Calculated properties

BPd3 (Pnma)
functional: r²SCAN
modulus of elasticity in shear: 56 GPa
elastic modulus: 154 GPa

Ba2Pd (P-3m1)
functional: r2SCAN, for the best-conducting or the mean polarisation
remark: above a zero of ε1 at 1.53 eV that is too damped to count
energy of the lowest-lying plasmon mode for the most conducting or the mean polarization: 5.80 eV

MgZnS2 (Pmn21)
functional: HSE06
net magnetization: 0.0 μB/atom

W2Mn3Os (P63/mmc)
functional: r²SCAN
net magnetization: 0.0 μB/atom

HfB (hafnium monoboride) (Cmcm)
functional: isotropic Eliashberg theory in r2SCAN
r2SCAN-based critical temperature within the isotropic Migdal–Eliashberg formalism: 0.2 K
experiment: HfB (cubic, Fm-3m): superconducting temperature 3.1 K

ordered NaW0.5Mo0.5O3 (Fm-3m)
functional: r²SCAN
enthalpy of formation: -2.2 eV per atom

AgP3Sn2 (Cmc21), (111) surface
functional: r2SCAN+rVV10
γ_surf: 0.8 J m⁻²

F6NOSb (R3)
functional: HSE06
calculated band gap: 4.7 eV

YIn2N3 (Cmc21)
functional: HSE06
hole Fermi surface complexity factor (HSE06): 1.9
minimum effective mass of holes over all directions at the HSE06 level: 2.67 m_e
mh* in the heaviest direction (HSE06): 8.01 m_e
HSE06 minimum direct VB1–VB2 splitting near the VBM: 0.06 eV
assured hole Fermi surface complexity factor (HSE06): 0.8
assured valence-band density of states effective mass at the HSE06 level: 2.62 m_e

As2GaGe2LiSi5 (P1)
functional: HSE06
calculated minimum direct band gap: 1.62 eV

CsHgScTe3 (Cmcm), (130) surface
functional: r²SCAN
E_vac − E_VBM: 4.7 eV

CuPSZr (P3m1)
functional: r²SCAN
average volume per atom: 18 Å³/atom